Computed values

compound & space group & experiment & method & remark & result \\
\hline
W$_{2}$SeS$_{3}$ & No. 194 & - & r²SCAN+D4 & - & aa component of the lattice thermal conductivity tensor at 300 K (BTE with r2SCAN force constants) 75.56 W/(m K); lattice thermal cond. κ$_{latt}$ ∥ b (T = 300 K, r2SCAN, Boltzmann eq.) 75.56 W/(m K); κ$_{L}$ along c at 300 K (r2SCAN-BTE) 2.45 W/(m K); Γ$_{4ph}$/Γ$_{total}$ of heat-carrying phonons at 300 K (r2SCAN, BTE) 2.0 %; MFP below which phonons contribute 50% of κ$_{lat}$ at 300 K (r²SCAN, BTE) 225.5 nm; direction-averaged phonon thermal conductivity of the isotopically pure crystal at 300 K from the Boltzmann transport equation with r2SCAN 54.52 W/(m K) \\
Bi$_{2}$TeS$_{2}$ & No. 160 & - & r²SCAN+rVV10 & - & aa component of the lattice thermal conductivity tensor at 300 K (BTE with r2SCAN force constants) 2.11 W/(m K); lattice thermal cond. κ$_{latt}$ ∥ b (T = 300 K, r2SCAN, Boltzmann eq.) 2.11 W/(m K); κ$_{L}$ along c at 300 K (r2SCAN-BTE) 0.82 W/(m K); MFP below which phonons contribute 50% of κ$_{lat}$ at 300 K (r²SCAN, BTE) 41.1 nm; direction-averaged phonon thermal conductivity of the isotopically pure crystal at 300 K from the Boltzmann transport equation with r2SCAN 1.68 W/(m K); Γ$_{4ph}$/Γ$_{total}$ of heat-carrying phonons at 300 K (r2SCAN, BTE) 8.0 % \\
Lu2MoO6 & C2/c & - & r2SCAN & - & aa component of the lattice thermal conductivity tensor at 300 K (BTE with r2SCAN force constants) 2.42 W/(m K); lattice thermal cond. κ$_{latt}$ ∥ b (T = 300 K, r2SCAN, Boltzmann eq.) 2.21 W/(m K); κ$_{L}$ along c at 300 K (r2SCAN-BTE) 3.03 W/(m K); MFP below which phonons contribute 50% of κ$_{lat}$ at 300 K (r²SCAN, BTE) 18.5 nm; direction-averaged phonon thermal conductivity of the isotopically pure crystal at 300 K from the Boltzmann transport equation with r2SCAN 2.60 W/(m K); Γ$_{4ph}$/Γ$_{total}$ of heat-carrying phonons at 300 K (r2SCAN, BTE) 6.2 % \\
GaAlSb2 & R3m & - & r²SCAN+rVV10 & - & aa component of the lattice thermal conductivity tensor at 300 K (BTE with r2SCAN force constants) 41.18 W/(m K); lattice thermal cond. κ$_{latt}$ ∥ b (T = 300 K, r2SCAN, Boltzmann eq.) 41.18 W/(m K); κ$_{L}$ along c at 300 K (r2SCAN-BTE) 38.12 W/(m K); MFP below which phonons contribute 50% of κ$_{lat}$ at 300 K (r²SCAN, BTE) 821.7 nm; direction-averaged phonon thermal conductivity of the isotopically pure crystal at 300 K from the Boltzmann transport equation with r2SCAN 41.03 W/(m K); relative weight of four-phonon processes in the scattering of heat-conducting phonons at 300 K from r2SCAN with van der Waals interactions 19 % \\
magnesium tungsten oxide Mg$_{2}$W$_{3}$O$_{8}$ & No. 8 & - & r2SCAN & - & aa component of the lattice thermal conductivity tensor at 300 K (BTE with r2SCAN force constants) 7.39 W/(m K); lattice thermal cond. κ$_{latt}$ ∥ b (T = 300 K, r2SCAN, Boltzmann eq.) 15.73 W/(m K); κ$_{L}$ along c at 300 K (r2SCAN-BTE) 18.48 W/(m K); MFP below which phonons contribute 50% of κ$_{lat}$ at 300 K (r²SCAN, BTE) 78.8 nm; direction-averaged phonon thermal conductivity of the isotopically pure crystal at 300 K from the Boltzmann transport equation with r2SCAN 14.20 W/(m K); Γ$_{4ph}$/Γ$_{total}$ of heat-carrying phonons at 300 K (r2SCAN, BTE) 3.0 % \\
Ruddlesden-Popper Ba2SnO4 & I4/mmm & - & r2SCAN & - & aa component of the lattice thermal conductivity tensor at 300 K (BTE with r2SCAN force constants) 6.70 W/(m K); lattice thermal cond. κ$_{latt}$ ∥ b (T = 300 K, r2SCAN, Boltzmann eq.) 6.70 W/(m K); κ$_{L}$ along c at 300 K (r2SCAN-BTE) 5.01 W/(m K); MFP below which phonons contribute 50% of κ$_{lat}$ at 300 K (r²SCAN, BTE) 45.2 nm; direction-averaged phonon thermal conductivity of the isotopically pure crystal at 300 K from the Boltzmann transport equation with r2SCAN 6.17 W/(m K); Γ$_{4ph}$/Γ$_{total}$ of heat-carrying phonons at 300 K (r2SCAN, BTE) 8.2 % \\
alpha-MgH2 & P42/mnm & - & r2SCAN & - & aa component of the lattice thermal conductivity tensor at 300 K (BTE with r2SCAN force constants) 32.58 W/(m K); lattice thermal cond. κ$_{latt}$ ∥ b (T = 300 K, r2SCAN, Boltzmann eq.) 32.58 W/(m K); κ$_{L}$ along c at 300 K (r2SCAN-BTE) 47.69 W/(m K); MFP below which phonons contribute 50% of κ$_{lat}$ at 300 K (r²SCAN, BTE) 40.0 nm; direction-averaged phonon thermal conductivity of the isotopically pure crystal at 300 K from the Boltzmann transport equation with r2SCAN 44.12 W/(m K); Γ$_{4ph}$/Γ$_{total}$ of heat-carrying phonons at 300 K (r2SCAN, BTE) 5.1 % \\
moissanite-6H (silicon carbide) & - & thermal conductivity = 4.9 W/(cm K) (6H, in the basal plane, 298 K), thermal conductivity = 273 W/(m K) (6H, single crystal, along c, 300 K, semi-insulating) & r2SCAN & - & aa component of the lattice thermal conductivity tensor at 300 K (BTE with r2SCAN force constants) 420.91 W/(m K); lattice thermal cond. κ$_{latt}$ ∥ b (T = 300 K, r2SCAN, Boltzmann eq.) 420.91 W/(m K); κ$_{L}$ along c at 300 K (r2SCAN-BTE) 267.52 W/(m K); MFP below which phonons contribute 50% of κ$_{lat}$ at 300 K (r²SCAN, BTE) 642.2 nm; direction-averaged phonon thermal conductivity of the isotopically pure crystal at 300 K from the Boltzmann transport equation with r2SCAN 417.24 W/(m K); Γ$_{4ph}$/Γ$_{total}$ of heat-carrying phonons at 300 K (r2SCAN, BTE) 1.1 % \\
zirconium tin oxide ZrSn$_{3}$O$_{8}$ & No. 3 & - & r2SCAN & - & aa component of the lattice thermal conductivity tensor at 300 K (BTE with r2SCAN force constants) 16.36 W/(m K); lattice thermal cond. κ$_{latt}$ ∥ b (T = 300 K, r2SCAN, Boltzmann eq.) 13.35 W/(m K); κ$_{L}$ along c at 300 K (r2SCAN-BTE) 17.40 W/(m K); MFP below which phonons contribute 50% of κ$_{lat}$ at 300 K (r²SCAN, BTE) 70.3 nm; direction-averaged phonon thermal conductivity of the isotopically pure crystal at 300 K from the Boltzmann transport equation with r2SCAN 16.05 W/(m K); Γ$_{4ph}$/Γ$_{total}$ of heat-carrying phonons at 300 K (r2SCAN, BTE) 2.0 % \\
Cu$_{2}$ZnSnTe$_{2}$Se$_{2}$ & No. 5 & - & r²SCAN+rVV10 & without scattering by electrons & aa component of the lattice thermal conductivity tensor at 300 K (BTE with r2SCAN force constants) 6.80 W/(m K); lattice thermal cond. κ$_{latt}$ ∥ b (T = 300 K, r2SCAN, Boltzmann eq.) 7.09 W/(m K); κ$_{L}$ along c at 300 K (r2SCAN-BTE) 7.21 W/(m K); direction-averaged phonon thermal conductivity of the isotopically pure crystal at 300 K from the Boltzmann transport equation with r2SCAN 7.05 W/(m K); LTC in the direction of easiest heat flow at 300 K from the phonon Boltzmann equation at the r2SCAN level 7.25 W/(m K) \\
silicon monosulfide (SiS) & No. 36 & - & r²SCAN+rVV10 & - & aa component of the lattice thermal conductivity tensor at 300 K (BTE with r2SCAN force constants) 21.44 W/(m K); lattice thermal cond. κ$_{latt}$ ∥ b (T = 300 K, r2SCAN, Boltzmann eq.) 1.39 W/(m K); κ$_{L}$ along c at 300 K (r2SCAN-BTE) 16.38 W/(m K); MFP below which phonons contribute 50% of κ$_{lat}$ at 300 K (r²SCAN, BTE) 22.5 nm; direction-averaged phonon thermal conductivity of the isotopically pure crystal at 300 K from the Boltzmann transport equation with r2SCAN 13.23 W/(m K); Γ$_{4ph}$/Γ$_{total}$ of heat-carrying phonons at 300 K (r2SCAN, BTE) 23.7 % \\
Lu2O3 & Ia-3 & thermal conductivity = 12.5 W/(m K) (bixbyite, 303 K, undoped), thermal conductivity = 12.6 W/(m K) (single crystal, undoped) & r2SCAN & - & aa component of the lattice thermal conductivity tensor at 300 K (BTE with r2SCAN force constants) 13.77 W/(m K); lattice thermal cond. κ$_{latt}$ ∥ b (T = 300 K, r2SCAN, Boltzmann eq.) 13.77 W/(m K); κ$_{L}$ along c at 300 K (r2SCAN-BTE) 13.77 W/(m K); MFP below which phonons contribute 50% of κ$_{lat}$ at 300 K (r²SCAN, BTE) 159.2 nm; direction-averaged phonon thermal conductivity of the isotopically pure crystal at 300 K from the Boltzmann transport equation with r2SCAN 13.82 W/(m K); Γ$_{4ph}$/Γ$_{total}$ of heat-carrying phonons at 300 K (r2SCAN, BTE) 3.0 % \\
GaN & P42/mnm & GaN (P63mc): thermal conductivity = 2 W/(cm K) (single crystal, 1e+18 carriers per cm³, in the basal plane, 298 K, n-type, laser flash), thermal conductivity = 200 W/(m K) (along c) & r2SCAN & - & aa component of the lattice thermal conductivity tensor at 300 K (BTE with r2SCAN force constants) 137.93 W/(m K); lattice thermal cond. κ$_{latt}$ ∥ b (T = 300 K, r2SCAN, Boltzmann eq.) 137.93 W/(m K); κ$_{L}$ along c at 300 K (r2SCAN-BTE) 197.92 W/(m K); MFP below which phonons contribute 50% of κ$_{lat}$ at 300 K (r²SCAN, BTE) 756.7 nm; direction-averaged phonon thermal conductivity of the isotopically pure crystal at 300 K from the Boltzmann transport equation with r2SCAN 169.94 W/(m K); Γ$_{4ph}$/Γ$_{total}$ of heat-carrying phonons at 300 K (r2SCAN, BTE) 4.7 % \\
yttrium carbide Y$_{4}$C$_{3}$ & No. 220 & - & r2SCAN & - & aa component of the lattice thermal conductivity tensor at 300 K (BTE with r2SCAN force constants) 3.88 W/(m K); lattice thermal cond. κ$_{latt}$ ∥ b (T = 300 K, r2SCAN, Boltzmann eq.) 3.88 W/(m K); κ$_{L}$ along c at 300 K (r2SCAN-BTE) 3.88 W/(m K); MFP below which phonons contribute 50% of κ$_{lat}$ at 300 K (r²SCAN, BTE) 5.7 nm; direction-averaged phonon thermal conductivity of the isotopically pure crystal at 300 K from the Boltzmann transport equation with r2SCAN 3.89 W/(m K); Γ$_{4ph}$/Γ$_{total}$ of heat-carrying phonons at 300 K (r2SCAN, BTE) 27.6 % \\
magnesium cobaltite (MgCo$_{2}$O$_{4}$) & No. 62 & - & r2SCAN & - & aa component of the lattice thermal conductivity tensor at 300 K (BTE with r2SCAN force constants) 6.62 W/(m K); lattice thermal cond. κ$_{latt}$ ∥ b (T = 300 K, r2SCAN, Boltzmann eq.) 26.30 W/(m K); κ$_{L}$ along c at 300 K (r2SCAN-BTE) 9.72 W/(m K); MFP below which phonons contribute 50% of κ$_{lat}$ at 300 K (r²SCAN, BTE) 23.4 nm; direction-averaged phonon thermal conductivity of the isotopically pure crystal at 300 K from the Boltzmann transport equation with r2SCAN 14.43 W/(m K); Γ$_{4ph}$/Γ$_{total}$ of heat-carrying phonons at 300 K (r2SCAN, BTE) 8.6 % \\
radium tantalum niobium selenide RaTaNbSe$_{4}$ & No. 57 & - & r2SCAN & - & aa component of the lattice thermal conductivity tensor at 300 K (BTE with r2SCAN force constants) 3.86 W/(m K); lattice thermal cond. κ$_{latt}$ ∥ b (T = 300 K, r2SCAN, Boltzmann eq.) 1.70 W/(m K); κ$_{L}$ along c at 300 K (r2SCAN-BTE) 3.22 W/(m K); MFP below which phonons contribute 50% of κ$_{lat}$ at 300 K (r²SCAN, BTE) 31.6 nm; direction-averaged phonon thermal conductivity of the isotopically pure crystal at 300 K from the Boltzmann transport equation with r2SCAN 2.99 W/(m K); Γ$_{4ph}$/Γ$_{total}$ of heat-carrying phonons at 300 K (r2SCAN, BTE) 4.0 % \\
Ru2TiSn & I4/mmm & - & r²SCAN+rVV10 & - & aa component of the lattice thermal conductivity tensor at 300 K (BTE with r2SCAN force constants) 18.19 W/(m K); lattice thermal cond. κ$_{latt}$ ∥ b (T = 300 K, r2SCAN, Boltzmann eq.) 18.19 W/(m K); κ$_{L}$ along c at 300 K (r2SCAN-BTE) 16.61 W/(m K); MFP below which phonons contribute 50% of κ$_{lat}$ at 300 K (r²SCAN, BTE) 34.6 nm; direction-averaged phonon thermal conductivity of the isotopically pure crystal at 300 K from the Boltzmann transport equation with r2SCAN 20.84 W/(m K); Γ$_{4ph}$/Γ$_{total}$ of heat-carrying phonons at 300 K (r2SCAN, BTE) 3.9 % \\
K$_{6}$NaGeVO$_{8}$ & No. 2 & - & r2SCAN & - & aa component of the lattice thermal conductivity tensor at 300 K (BTE with r2SCAN force constants) 0.71 W/(m K); lattice thermal cond. κ$_{latt}$ ∥ b (T = 300 K, r2SCAN, Boltzmann eq.) 0.78 W/(m K); κ$_{L}$ along c at 300 K (r2SCAN-BTE) 0.86 W/(m K); MFP below which phonons contribute 50% of κ$_{lat}$ at 300 K (r²SCAN, BTE) 6.1 nm; direction-averaged phonon thermal conductivity of the isotopically pure crystal at 300 K from the Boltzmann transport equation with r2SCAN 0.78 W/(m K); Γ$_{4ph}$/Γ$_{total}$ of heat-carrying phonons at 300 K (r2SCAN, BTE) 22.0 % \\
ZnInPS & No. 160 & - & r2SCAN & - & aa component of the lattice thermal conductivity tensor at 300 K (BTE with r2SCAN force constants) 12.39 W/(m K); lattice thermal cond. κ$_{latt}$ ∥ b (T = 300 K, r2SCAN, Boltzmann eq.) 12.39 W/(m K); κ$_{L}$ along c at 300 K (r2SCAN-BTE) 15.17 W/(m K); MFP below which phonons contribute 50% of κ$_{lat}$ at 300 K (r²SCAN, BTE) 166.6 nm; direction-averaged phonon thermal conductivity of the isotopically pure crystal at 300 K from the Boltzmann transport equation with r2SCAN 13.52 W/(m K); Γ$_{4ph}$/Γ$_{total}$ of heat-carrying phonons at 300 K (r2SCAN, BTE) 14.6 % \\
Cs$_{4}$CdGa$_{12}$Sb$_{6}$P$_{4}$ & No. 8 & - & r2SCAN & - & aa component of the lattice thermal conductivity tensor at 300 K (BTE with r2SCAN force constants) 3.30 W/(m K); lattice thermal cond. κ$_{latt}$ ∥ b (T = 300 K, r2SCAN, Boltzmann eq.) 3.54 W/(m K); κ$_{L}$ along c at 300 K (r2SCAN-BTE) 3.38 W/(m K); MFP below which phonons contribute 50% of κ$_{lat}$ at 300 K (r²SCAN, BTE) 93.3 nm; direction-averaged phonon thermal conductivity of the isotopically pure crystal at 300 K from the Boltzmann transport equation with r2SCAN 3.48 W/(m K); Γ$_{4ph}$/Γ$_{total}$ of heat-carrying phonons at 300 K (r2SCAN, BTE) 4.7 % \\
RhBO$_{3}$ & No. 176 & - & r2SCAN & - & aa component of the lattice thermal conductivity tensor at 300 K (BTE with r2SCAN force constants) 47.66 W/(m K); lattice thermal cond. κ$_{latt}$ ∥ b (T = 300 K, r2SCAN, Boltzmann eq.) 47.66 W/(m K); κ$_{L}$ along c at 300 K (r2SCAN-BTE) 85.95 W/(m K); MFP below which phonons contribute 50% of κ$_{lat}$ at 300 K (r²SCAN, BTE) 121.5 nm; direction-averaged phonon thermal conductivity of the isotopically pure crystal at 300 K from the Boltzmann transport equation with r2SCAN 60.84 W/(m K); Γ$_{4ph}$/Γ$_{total}$ of heat-carrying phonons at 300 K (r2SCAN, BTE) 10.0 % \\
orthorhombic silicon disulfide & No. 72 & - & r²SCAN+rVV10 & - & aa component of the lattice thermal conductivity tensor at 300 K (BTE with r2SCAN force constants) 1.07 W/(m K); lattice thermal cond. κ$_{latt}$ ∥ b (T = 300 K, r2SCAN, Boltzmann eq.) 1.21 W/(m K); κ$_{L}$ along c at 300 K (r2SCAN-BTE) 35.25 W/(m K); MFP below which phonons contribute 50% of κ$_{lat}$ at 300 K (r²SCAN, BTE) 29.3 nm; direction-averaged phonon thermal conductivity of the isotopically pure crystal at 300 K from the Boltzmann transport equation with r2SCAN 12.73 W/(m K); Γ$_{4ph}$/Γ$_{total}$ of heat-carrying phonons at 300 K (r2SCAN, BTE) 20.0 % \\
gallium tin oxide Ga$_{4}$SnO$_{8}$ & No. 12 & - & r2SCAN & - & aa component of the lattice thermal conductivity tensor at 300 K (BTE with r2SCAN force constants) 8.95 W/(m K); lattice thermal cond. κ$_{latt}$ ∥ b (T = 300 K, r2SCAN, Boltzmann eq.) 20.32 W/(m K); κ$_{L}$ along c at 300 K (r2SCAN-BTE) 12.03 W/(m K); MFP below which phonons contribute 50% of κ$_{lat}$ at 300 K (r²SCAN, BTE) 56.4 nm; direction-averaged phonon thermal conductivity of the isotopically pure crystal at 300 K from the Boltzmann transport equation with r2SCAN 13.99 W/(m K); Γ$_{4ph}$/Γ$_{total}$ of heat-carrying phonons at 300 K (r2SCAN, BTE) 5.0 % \\
magnesium beryllium telluride MgBeTe$_{2}$ & No. 122 & - & r²SCAN+rVV10 & - & aa component of the lattice thermal conductivity tensor at 300 K (BTE with r2SCAN force constants) 15.98 W/(m K); lattice thermal cond. κ$_{latt}$ ∥ b (T = 300 K, r2SCAN, Boltzmann eq.) 15.98 W/(m K); κ$_{L}$ along c at 300 K (r2SCAN-BTE) 14.18 W/(m K); MFP below which phonons contribute 50% of κ$_{lat}$ at 300 K (r²SCAN, BTE) 91.1 nm; direction-averaged phonon thermal conductivity of the isotopically pure crystal at 300 K from the Boltzmann transport equation with r2SCAN 17.44 W/(m K); Γ$_{4ph}$/Γ$_{total}$ of heat-carrying phonons at 300 K (r2SCAN, BTE) 13.6 % \\
SnP2S6 & R3 & - & r²SCAN+rVV10 & - & aa component of the lattice thermal conductivity tensor at 300 K (BTE with r2SCAN force constants) 7.57 W/(m K); lattice thermal cond. κ$_{latt}$ ∥ b (T = 300 K, r2SCAN, Boltzmann eq.) 7.57 W/(m K); κ$_{L}$ along c at 300 K (r2SCAN-BTE) 1.51 W/(m K); MFP below which phonons contribute 50% of κ$_{lat}$ at 300 K (r²SCAN, BTE) 76.4 nm; direction-averaged phonon thermal conductivity of the isotopically pure crystal at 300 K from the Boltzmann transport equation with r2SCAN 5.62 W/(m K); Γ$_{4ph}$/Γ$_{total}$ of heat-carrying phonons at 300 K (r2SCAN, BTE) 6.6 % \\
AlSiP & No. 31 & - & r²SCAN+rVV10 & - & aa component of the lattice thermal conductivity tensor at 300 K (BTE with r2SCAN force constants) 86.64 W/(m K); lattice thermal cond. κ$_{latt}$ ∥ b (T = 300 K, r2SCAN, Boltzmann eq.) 75.77 W/(m K); κ$_{L}$ along c at 300 K (r2SCAN-BTE) 80.57 W/(m K); MFP below which phonons contribute 50% of κ$_{lat}$ at 300 K (r²SCAN, BTE) 276.5 nm; direction-averaged phonon thermal conductivity of the isotopically pure crystal at 300 K from the Boltzmann transport equation with r2SCAN 82.28 W/(m K); Γ$_{4ph}$/Γ$_{total}$ of heat-carrying phonons at 300 K (r2SCAN, BTE) 7.2 % \\
calcium bismuth oxide CaBi$_{2}$O$_{4}$ & No. 12 & - & r²SCAN+rVV10 & - & aa component of the lattice thermal conductivity tensor at 300 K (BTE with r2SCAN force constants) 2.80 W/(m K); lattice thermal cond. κ$_{latt}$ ∥ b (T = 300 K, r2SCAN, Boltzmann eq.) 6.35 W/(m K); κ$_{L}$ along c at 300 K (r2SCAN-BTE) 3.21 W/(m K); MFP below which phonons contribute 50% of κ$_{lat}$ at 300 K (r²SCAN, BTE) 14.4 nm; direction-averaged phonon thermal conductivity of the isotopically pure crystal at 300 K from the Boltzmann transport equation with r2SCAN 4.10 W/(m K); Γ$_{4ph}$/Γ$_{total}$ of heat-carrying phonons at 300 K (r2SCAN, BTE) 10.9 % \\
aluminium arsenate (AlAsO$_{4}$) & No. 82 & - & r2SCAN & - & aa component of the lattice thermal conductivity tensor at 300 K (BTE with r2SCAN force constants) 8.22 W/(m K); lattice thermal cond. κ$_{latt}$ ∥ b (T = 300 K, r2SCAN, Boltzmann eq.) 8.22 W/(m K); κ$_{L}$ along c at 300 K (r2SCAN-BTE) 5.60 W/(m K); MFP below which phonons contribute 50% of κ$_{lat}$ at 300 K (r²SCAN, BTE) 14.1 nm; direction-averaged phonon thermal conductivity of the isotopically pure crystal at 300 K from the Boltzmann transport equation with r2SCAN 7.35 W/(m K); Γ$_{4ph}$/Γ$_{total}$ of heat-carrying phonons at 300 K (r2SCAN, BTE) 43.4 % \\
lutetium tungsten oxide Lu$_{6}$WO$_{12}$ & No. 148 & - & r2SCAN & - & aa component of the lattice thermal conductivity tensor at 300 K (BTE with r2SCAN force constants) 3.72 W/(m K); lattice thermal cond. κ$_{latt}$ ∥ b (T = 300 K, r2SCAN, Boltzmann eq.) 3.72 W/(m K); κ$_{L}$ along c at 300 K (r2SCAN-BTE) 4.86 W/(m K); MFP below which phonons contribute 50% of κ$_{lat}$ at 300 K (r²SCAN, BTE) 53.1 nm; direction-averaged phonon thermal conductivity of the isotopically pure crystal at 300 K from the Boltzmann transport equation with r2SCAN 4.10 W/(m K); Γ$_{4ph}$/Γ$_{total}$ of heat-carrying phonons at 300 K (r2SCAN, BTE) 12.9 % \\
GaAl3O6 & P-1 & - & r2SCAN & - & aa component of the lattice thermal conductivity tensor at 300 K (BTE with r2SCAN force constants) 19.74 W/(m K); lattice thermal cond. κ$_{latt}$ ∥ b (T = 300 K, r2SCAN, Boltzmann eq.) 24.33 W/(m K); κ$_{L}$ along c at 300 K (r2SCAN-BTE) 22.40 W/(m K); MFP below which phonons contribute 50% of κ$_{lat}$ at 300 K (r²SCAN, BTE) 95.7 nm; direction-averaged phonon thermal conductivity of the isotopically pure crystal at 300 K from the Boltzmann transport equation with r2SCAN 22.39 W/(m K); Γ$_{4ph}$/Γ$_{total}$ of heat-carrying phonons at 300 K (r2SCAN, BTE) 2.6 % \\
Zn$_{4}$TeSe$_{3}$ & No. 215 & - & r²SCAN+rVV10 & - & aa component of the lattice thermal conductivity tensor at 300 K (BTE with r2SCAN force constants) 13.91 W/(m K); lattice thermal cond. κ$_{latt}$ ∥ b (T = 300 K, r2SCAN, Boltzmann eq.) 13.91 W/(m K); κ$_{L}$ along c at 300 K (r2SCAN-BTE) 13.91 W/(m K); MFP below which phonons contribute 50% of κ$_{lat}$ at 300 K (r²SCAN, BTE) 171.1 nm; direction-averaged phonon thermal conductivity of the isotopically pure crystal at 300 K from the Boltzmann transport equation with r2SCAN 14.47 W/(m K); Γ$_{4ph}$/Γ$_{total}$ of heat-carrying phonons at 300 K (r2SCAN, BTE) 16.8 % \\
germanium monotelluride (GeTe) & No. 62 & GeTe (R3m): thermal conductivity = 4.4 W/(m K) & r²SCAN+D4 & - & aa component of the lattice thermal conductivity tensor at 300 K (BTE with r2SCAN force constants) 0.87 W/(m K); lattice thermal cond. κ$_{latt}$ ∥ b (T = 300 K, r2SCAN, Boltzmann eq.) 5.97 W/(m K); κ$_{L}$ along c at 300 K (r2SCAN-BTE) 2.20 W/(m K); Γ$_{4ph}$/Γ$_{total}$ of heat-carrying phonons at 300 K (r2SCAN, BTE) 19.9 %; MFP below which phonons contribute 50% of κ$_{lat}$ at 300 K (r²SCAN, BTE) 20.4 nm; direction-averaged phonon thermal conductivity of the isotopically pure crystal at 300 K from the Boltzmann transport equation with r2SCAN 3.14 W/(m K) \\